Simulation summary

wurtzite AlN (P63mc), Be on Al's site next to a vacancy of Al, net spin 1 μB at charge +1 and 0 μB at charge 0, in a metastable form at charge 0
functional: r2SCAN
remark: the same atoms are lower as another defect; such barriers missed their lab check, and real ones can be far lower
classical barrier for hole capture at charge state 0 (configuration-coordinate diagram): 0.17 eV
Marcus barrier for hole capture in charge state 0: 0.11 eV

zinc-blende SiGe (F-43m), Re on Si's site, an ordered alloy, net spin 1 μB at charge 0 and 0 μB at charge -1
functional: HISS
remark: such barriers missed their lab check, and real ones can be far lower
E_b,n (classical, CC diagram, q = 0 before capture): 1.67 eV
nonradiative electron capture barrier in the Marcus approximation, charge state 0 before capture: 1.82 eV
Marcus barrier for hole capture in charge state -1: 2.01 eV

monoclinic HfO2 (P2_1/c), O vacancy defect, on the O site with 4 Hf neighbours at a mean 2.20 Å, net spin 1 μB at charge +1 and 0 μB at charge 0, in a metastable form at charge +1
functional: r2SCAN
remark: such barriers missed their lab check, and real ones can be far lower
E_b,n (classical, CC diagram, q = +1 before capture): 0.14 eV
nonradiative electron capture barrier in the Marcus approximation, charge state +1 before capture: 0.13 eV

monoclinic Ga2O3, substitutional C impurity at the O site, on the O site with 3 Ga neighbours at a mean 1.87 Å, net spin 1 μB at charge +1 and 0 μB at charge 0
functional: r2SCAN
remark: one charge is never the lowest (negative U); the host also self-traps holes; such barriers missed their lab check, and real ones can be far lower
classical barrier for hole capture at charge state 0 (configuration-coordinate diagram): 0.00 eV
Marcus barrier for hole capture in charge state 0: 0.00 eV

4H-SiC (P63mc), interstitial Ti, net spin 0 μB at charge +4 and 1 μB at charge +3
functional: DD-r²SCAN
remark: an unsure charge correction; such barriers missed their lab check, and real ones can be far lower
classical barrier for hole capture at charge state +3 (configuration-coordinate diagram): 0.02 eV
Marcus barrier for hole capture in charge state +3: 0.02 eV

Si-I, Re in an interstitial position, net spin 0 μB at charge +1 and 1 μB at charge 0
functional: r2SCAN
remark: from an extrapolated curve; such barriers missed their lab check, and real ones can be far lower
E_b,n (classical, CC diagram, q = +1 before capture): 0.86 eV

beta-Si3N4, substitutional S impurity at the N site, on the N site with 3 Si neighbours at a mean 1.73 Å, net spin 0 μB at charge +1 and 1 μB at charge 0
functional: r2SCAN
remark: one charge is never the lowest (negative U); one vibration describes it poorly; from an extrapolated curve; such barriers missed their lab check, and real ones can be far lower
E_b,n (classical, CC diagram, q = +1 before capture): 0.07 eV
nonradiative electron capture barrier in the Marcus approximation, charge state +1 before capture: 0.07 eV
Marcus barrier for hole capture in charge state 0: 0.14 eV

wurtzite GaN (P6_3mc), substitutional Pb impurity at the Ga site, net spin 0 μB at charge +1 and 1 μB at charge 0
functional: DD-r²SCAN
remark: from an extrapolated curve; such barriers missed their lab check, and real ones can be far lower
E_b,n (classical, CC diagram, q = +1 before capture): 0.01 eV